Simulation summary

crystal & space group & case & theory & mean outward shift of the defect site's first shell of neighbours [Å] & largest shift of a host atom [Å] \\
\hline
CaTiNbIr2 & I-4m2 & neutral Nb vacancy, 25-atom cell & DFT-r2SCAN & 0.114 & 0.120 \\
La$_{2}$Pd$_{4}$InAl$_{3}$ & C222 & neutral point defect $\mathrm{Pd_{Al}}$ (4-fold site), 30-atom cell & DFT-r2SCAN & 0.189 & 0.192 \\
AgCu$_{2}$BiF$_{8}$ & I422 & neutral point defect $\mathrm{Ag_{Cu}}$, 24-atom cell & DFT-r2SCAN & 0.191 & 0.208 \\
CsCdCl$_{2}$Br & P4/mmm & neutral point defect $\mathrm{Va_{Cs}}$, 40-atom cell & DFT-r2SCAN & 0.086 & 0.160 \\
BaGa$_{2}$B$_{2}$O$_{7}$ & Cmcm & neutral point defect $\mathrm{Va_{B}}$, 24-atom cell & DFT-r2SCAN & 0.149 & 0.413 \\
Ag$_{12}$Ga$_{3}$Sn & P4/mmm & neutral point defect $\mathrm{Va_{Ag}}$ (site 2 of 5), 32-atom cell & DFT-r2SCAN & -0.032 & 0.055 \\
ordered Si$_{0.5}$Ge$_{0.5}$ & P1 & neutral point defect $\mathrm{Si_{Ge}}$ (site 4 of 7), 28-atom cell & DFT-r2SCAN & -0.037 & 0.041 \\
Na$_{2}$HgBr$_{4}$ & Cmmm & neutral point defect $\mathrm{Va_{Br}}$ (5-fold site), 28-atom cell & DFT-r2SCAN & 0.134 & 0.216 \\